Computed values

Calculations on hexagonal LaPdP in P63/mmc, hexagonal (crystal structure from r2SCAN) with PBEsol + Boltzmann transport with a constant mean free path (remark: not checked against measurements) yield a transverse orbital magnetoresistance Δρ/ρ (averaged over three axes, with field times mean free path at 100 T nm) of 0.92 %, a transverse orbital magnetoresistance Δρ/ρ (averaged over three axes, with field times mean free path at 1000 T nm) of 65 %, a longitudinal orbital magnetoresistance Δρ/ρ (averaged over three axes, with field times mean free path at 100 T nm) of 0.031 % and a longitudinal orbital magnetoresistance Δρ/ρ (averaged over three axes, with field times mean free path at 1000 T nm) of 0.94 %.